DFT results

r2SCAN predicts that LiZnIn (space group Pmma, #51) has a flat-surface solar absorptance of 29 %, a plasmonic figure of merit −ε′/ε″ at 250 nm of 2.35, a reflectance R at λ = 250 nm of 77 %, a T_vis (daylight, 10 nm thick film) of 14 % and a polarization contrast in reflectance at 250 nm of 5 points.
r2SCAN gives CoIrP (space group F4̄3m, #216) a flat-surface solar absorptance of 40 %, a plasmonic figure of merit −ε′/ε″ at 450 nm of 0.00, a reflectance R at λ = 450 nm of 42 % and a polarization contrast in reflectance at 450 nm of 0 points.
r2SCAN predicts that h-ZrRuP (space group P-62m) has a flat-surface solar absorptance of 47 %, a plasmonic figure of merit −ε′/ε″ at 450 nm of 0.00, a reflectance R at λ = 450 nm of 51 % and a polarization contrast in reflectance at 450 nm of 13 points.
r2SCAN+rVV10 gives SrCdBi₂ (space group I4/mmm, #139) a flat-surface solar absorptance of 49 %, a plasmonic figure of merit −ε′/ε″ at 555 nm of 0.00, a reflectance R at λ = 555 nm of 44 %, a T_vis (daylight, 10 nm thick film) of 25 %, a polarization contrast in reflectance at 555 nm of 12 points and an ωp,mid/ωp,max (principal values) of 1.
r2SCAN gives MgHgIn (space group P4mm, #99) a flat-surface solar absorptance of 12 %, a plasmonic figure of merit −ε′/ε″ at 250 nm of 3.85, a reflectance R at λ = 250 nm of 83 %, a T_vis (daylight, 10 nm thick film) of 17 % and a polarization contrast in reflectance at 250 nm of 1 points.
r2SCAN+rVV10 predicts that Nb₂Se (space group P4/nmm, #129) has a flat-surface solar absorptance of 44 %, a plasmonic figure of merit −ε′/ε″ at 633 nm of 0.00 and a reflectance R at λ = 633 nm of 52 %.
r2SCAN predicts that Sr₂Pd₂Cd (space group Immm, #71) has a flat-surface solar absorptance of 42 %, a plasmonic figure of merit −ε′/ε″ at 633 nm of 0.25, a reflectance R at λ = 633 nm of 47 %, a T_vis (daylight, 10 nm thick film) of 42 %, a polarization contrast in reflectance at 633 nm of 22 points and a mean interband contribution to Im ε between 800 and 2500 nm of 23.3.
r2SCAN+rVV10 gives YGeS (space group P4/nmm, #129) a flat-surface solar absorptance of 46 %, a plasmonic figure of merit −ε′/ε″ at 633 nm of 0.60 and a reflectance R at λ = 633 nm of 58 %.
r2SCAN+rVV10 predicts that LiHg2In2 (space group I4/mmm) has a flat-surface solar absorptance of 17 %, a plasmonic figure of merit −ε′/ε″ at 633 nm of 1.50, a reflectance R at λ = 633 nm of 83 %, a T_vis (daylight, 10 nm thick film) of 15 %, a polarization contrast in reflectance at 633 nm of 8 points and an ωp,mid/ωp,max (principal values) of 1.
r2SCAN gives LiNiSb (space group R3̄m, #166) a flat-surface solar absorptance of 42 %, a plasmonic figure of merit −ε′/ε″ at 633 nm of 0.58, a reflectance R at λ = 633 nm of 56 %, a T_vis (daylight, 10 nm thick film) of 45 %, a polarization contrast in reflectance at 633 nm of 23 points and a mean interband contribution to Im ε between 800 and 2500 nm of 23.4.
r2SCAN gives LiPtSn (space group F4̄3m, #216) a flat-surface solar absorptance of 24 %, a plasmonic figure of merit −ε′/ε″ at 633 nm of 2.14, a reflectance R at λ = 633 nm of 82 %, a T_vis (daylight, 10 nm thick film) of 45 %, a polarization contrast in reflectance at 633 nm of 0 points and an ωp,mid/ωp,max (principal values) of 1.
r2SCAN gives MnP-type palladium monogermanide (space group Pnma, #62) a flat-surface solar absorptance of 41 %, a plasmonic figure of merit −ε′/ε″ at 633 nm of 0.00, a reflectance R at λ = 633 nm of 54 %, a T_vis (daylight, 10 nm thick film) of 20 %, a polarization contrast in reflectance at 633 nm of 7 points and a mean interband contribution to Im ε between 800 and 2500 nm of 29.8.
r2SCAN predicts that LiZn2 (space group I41/amd) has a flat-surface solar absorptance of 26 %, a plasmonic figure of merit −ε′/ε″ at 300 nm of 1.98, a reflectance R at λ = 300 nm of 76 % and a T_vis (daylight, 10 nm thick film) of 15 %.
r2SCAN predicts that SrGa₂Al₂ (space group I4/mmm, #139) has a flat-surface solar absorptance of 42 %, a plasmonic figure of merit −ε′/ε″ at 633 nm of 0.00, a reflectance R at λ = 633 nm of 53 % and a T_vis (daylight, 10 nm thick film) of 13 %.
r2SCAN gives BaMg₂Sn₂ (space group P4/nmm, #129) a flat-surface solar absorptance of 49 %, a plasmonic figure of merit −ε′/ε″ at 555 nm of 0.00, a reflectance R at λ = 555 nm of 42 %, a T_vis (daylight, 10 nm thick film) of 22 % and a polarization contrast in reflectance at 555 nm of 15 points.
r2SCAN+rVV10 predicts that LuTe₄ (space group P4/nmm, #129) has a flat-surface solar absorptance of 41 %, a plasmonic figure of merit −ε′/ε″ at 633 nm of 1.47, a reflectance R at λ = 633 nm of 64 %, a T_vis (daylight, 10 nm thick film) of 61 % and a polarization contrast in reflectance at 633 nm of 58 points.
r2SCAN predicts that LuIn₃ (space group Pm3̄m, #221) has a flat-surface solar absorptance of 27 %, a plasmonic figure of merit −ε′/ε″ at 532 nm of 0.95, a reflectance R at λ = 532 nm of 73 %, a T_vis (daylight, 10 nm thick film) of 16 % and a polarization contrast in reflectance at 532 nm of 0 points.
r2SCAN predicts that MgAg₆Sn (space group Fm3̄m, #225) has a flat-surface solar absorptance of 16 %, a plasmonic figure of merit −ε′/ε″ at 633 nm of 2.45, a reflectance R at λ = 633 nm of 85 %, a T_vis (daylight, 10 nm thick film) of 35 %, a polarization contrast in reflectance at 633 nm of 0 points and an ωp,mid/ωp,max (principal values) of 1.
r2SCAN gives BaPbSn4 (space group P6/mmm) a flat-surface solar absorptance of 30 %, a plasmonic figure of merit −ε′/ε″ at 800 nm of 0.66, a reflectance R at λ = 800 nm of 68 %, a T_vis (daylight, 10 nm thick film) of 19 % and a polarization contrast in reflectance at 800 nm of 38 points.
r2SCAN predicts that CaHg₅Zn₂ (space group Immm, #71) has a flat-surface solar absorptance of 26 %, a plasmonic figure of merit −ε′/ε″ at 532 nm of 0.88, a reflectance R at λ = 532 nm of 70 %, a T_vis (daylight, 10 nm thick film) of 21 % and a polarization contrast in reflectance at 532 nm of 16 points.
r2SCAN+rVV10 gives Ca₂ZnSiI (space group R3m, #160) a flat-surface solar absorptance of 66 %, a plasmonic figure of merit −ε′/ε″ at 633 nm of 0.00 and a reflectance R at λ = 633 nm of 33 %.
r2SCAN gives MgZrPt₂ (space group Fm3̄m, #225) a flat-surface solar absorptance of 34 %, a plasmonic figure of merit −ε′/ε″ at 633 nm of 0.64, a reflectance R at λ = 633 nm of 52 %, a T_vis (daylight, 10 nm thick film) of 50 %, a polarization contrast in reflectance at 633 nm of 0 points and an ωp,mid/ωp,max (principal values) of 1.
r2SCAN predicts that SrMg4P (space group Cmcm) has a flat-surface solar absorptance of 34 %, a plasmonic figure of merit −ε′/ε″ at 532 nm of 0.76, a reflectance R at λ = 532 nm of 65 %, a T_vis (daylight, 10 nm thick film) of 22 %, a polarization contrast in reflectance at 532 nm of 16 points and an ωp,mid/ωp,max (principal values) of 0.97.
r2SCAN+rVV10 gives Rb3Au7 (space group Cmmm) a flat-surface solar absorptance of 56 %, a plasmonic figure of merit −ε′/ε″ at 1064 nm of 0.00, a reflectance R at λ = 1064 nm of 54 %, a T_vis (daylight, 10 nm thick film) of 42 % and a polarization contrast in reflectance at 1064 nm of 30 points.
r2SCAN predicts that LiMgCdIn (space group Pmn2₁, #31) has a flat-surface solar absorptance of 24 %, a plasmonic figure of merit −ε′/ε″ at 250 nm of 2.64, a reflectance R at λ = 250 nm of 77 %, a T_vis (daylight, 10 nm thick film) of 17 %, a polarization contrast in reflectance at 250 nm of 0 points and an ωp,mid/ωp,max (principal values) of 0.89.
r2SCAN gives MnP-type platinum silicide a flat-surface solar absorptance of 52 %, a plasmonic figure of merit −ε′/ε″ at 633 nm of 0.00, a reflectance R at λ = 633 nm of 40 %, a T_vis (daylight, 10 nm thick film) of 32 %, a polarization contrast in reflectance at 633 nm of 5 points and a mean interband contribution to Im ε between 800 and 2500 nm of 12.8.
r2SCAN gives BaCu2Sn2 (space group C2/m) a flat-surface solar absorptance of 50 %, a plasmonic figure of merit −ε′/ε″ at 555 nm of 0.00, a reflectance R at λ = 555 nm of 46 %, a T_vis (daylight, 10 nm thick film) of 26 % and a polarization contrast in reflectance at 555 nm of 10 points.
r2SCAN+rVV10 gives Th₂O₂Te₃ (space group P4mm, #99) a flat-surface solar absorptance of 52 %, a plasmonic figure of merit −ε′/ε″ at 633 nm of 0.00, a reflectance R at λ = 633 nm of 31 % and a polarization contrast in reflectance at 633 nm of 13 points.
r2SCAN predicts that SrZn2 (space group P63/mmc) has a flat-surface solar absorptance of 34 %, a plasmonic figure of merit −ε′/ε″ at 300 nm of 0.56, a reflectance R at λ = 300 nm of 48 %, a T_vis (daylight, 10 nm thick film) of 24 % and a polarization contrast in reflectance at 300 nm of 3 points.
r2SCAN predicts that Ba2CaHg2 (space group I4/mmm) has a flat-surface solar absorptance of 38 %, a plasmonic figure of merit −ε′/ε″ at 555 nm of 0.70, a reflectance R at λ = 555 nm of 59 %, a T_vis (daylight, 10 nm thick film) of 40 %, a polarization contrast in reflectance at 555 nm of 2 points and an ωp,mid/ωp,max (principal values) of 1.
r2SCAN gives Ti₂PNCl₂ (space group P3̄m1, #164) a flat-surface solar absorptance of 63 %, a plasmonic figure of merit −ε′/ε″ at 633 nm of 0.00, a reflectance R at λ = 633 nm of 29 % and a T_vis (daylight, 10 nm thick film) of 48 %.
r2SCAN+D4 predicts that ThSbTe (space group P4/nmm, #129) has a flat-surface solar absorptance of 55 % and a polarization contrast in reflectance at 1064 nm of 33 points.